ωB97M-V//r²SCAN+rVV10 with a CCSD(T) cluster correction predicts that the reaction N-H* + SiH3(NiPr2) → N-SiH3* + HNiPr2 (first ligand exchange) on β-Si3N4(0001) substrate with reactive-site densities of 6.0 NH2/nm² and 6.0 NH/nm² (1.50 nm² surface cell) (remark: r2SCAN+rVV10 missed its lab check on barriers) has an E_a from the adsorbed state of 1.53 eV, an energy of the transition state above the separated reactants of 0.93 eV, an energy barrier of the reverse surface reaction, from adsorbed products of 1.69 eV and an overall energy barrier including desorption (largest rise from any state to a later one) of 1.53 eV.

RPBE//rev-vdW-DF2 predicts that the reaction Mo((CH3)3CN)2(N(CH3)2)* → Mo((CH3)3CN)(N(CH3)2)* + (CH3)3CN* on Si-terminated Mo3Si(110) (remark: this method puts whole depositions too far uphill) has an energy of reaction with all species adsorbed separately of -0.49 eV.